Calculated properties

Crystal & Space group & Case & Method & Remark & Result & experiment \\
\hline
Rb3MnO4 & I-42m & at 1 GPa & DFT-PBEsol & - & mean atomic volume 19.8 Å^3/atom & - \\
Mn2FeAs & F-43m & +3% biaxial strain in the (110) plane, other dimensions held & BEEF-vdW & doubtful & total magnetic moment per atom 0.75 μB per atom & - \\
YCrRh6 & P4/mmm & - & DFT-HSE06 & - & B0 222 GPa & - \\
Ta2CrGe3C6 & P3m1, No. 156 & using the Ta2TiGe3C6 cell parameters & MACE-MPA-0 (machine-learned potential) & - & stiffness matrix element C44 44.54 GPa; polycrystalline Poisson's ratio ν (Hill average) 0.312; polycrystalline longitudinal elastic wave velocity vl 5.487 km/s; aggregate shear-wave velocity VS 2.867 km/s; elastic-constant Debye temperature TD 406.8 K & - \\
Co5PdAl6 & Cmmm & +1.5% uniaxial strain along [010], other dimensions held & DFT-PBEsol & - & mean density of states in a window of roughly ±0.4 eV centred on EF 0.522 states/eV per atom; spin polarisation near the Fermi level 17.84 %; maximum spin magnetic moment on a single atom 0.323 Bohr magnetons; E(ε) − E(0) 2.517 meV per atom; uniaxial tensile stress (negative in compression) 4.713 GPa & - \\
Al4Ni3Ag & P-4m2, No. 115 & uniaxially strained by +0.8% along [001] & SCAN+rVV10 & - & mean density of states in a window of roughly ±0.2 eV centred on EF 0.326 states/eV per atom & - \\
hexagonal InGaO3 & P63/mmc, No. 194 & [1-100]–[0001] shear strain: +0.75% & DFT-HSE06 & - & computed Eg (direct) 3.523 eV; E(ε) − E(0) 0.224 meV per atom; τ 0.762 GPa & unstrained InGaO3 (β-Ga2O3 type, C2/m): band gap = 3.3 eV (approximate) \\
C4H2N2S4 & P21/c & at 4.5 GPa & rVV10 & - & mean density of states in a window of roughly ±0.4 eV centred on EF 0.208 states/eV per atom & - \\